Simulation summary

ZnSiAsP in Cc was studied in r²SCAN, where its static εr equals 12.
FeNi8 in I4/mmm was studied in r²SCAN, where its average frequency weighted by the Fe partial VDOS equals 220 cm⁻¹ and its average frequency weighted by the Ni partial VDOS equals 213 cm⁻¹.
Within r²SCAN, NaSr3TaO6 in R-3c is found to have a calculated SOC-corrected minimum direct gap of 4.38 eV.
Within r2SCAN+U, CaLaNiFeO6 in Pc (at 300 K) is found to have a force from third-order IFCs as % of that from second-order IFCs at classical thermal displacements of 17, a % of heat-carrying phonon scattering from 4ph processes of 7 and a percentage contribution of tunneling to thermal conductivity of 18.